HfZrCSi in P4/mmm, (110) surface, 12.5 Å film by r2SCAN meta-GGA -> electron work function 4.64 eV
platinum, (10-10) surface slab, ~10 Å thick, outermost Pt replaced by Rh by r2SCAN meta-GGA -> electron work function 5.21 eV
BaSrIn, (110) film, about 14 Å thick, with La for the outermost Ba by HISS -> electron work function 3.03 eV
TiGaAl intermetallic in I41/amd, (001) surface, film thickness 12.0 Å by r²SCAN+SOC -> electron work function 4.23 eV